Simulation summary

## ZnMg₄La in P6̄2m
DFT (r2SCAN) results
formation energy: -0.18 eV/atom

## Ir₂RhFe in P4/mmm
DFT (r2SCAN) results
formation energy: -0.07 eV/atom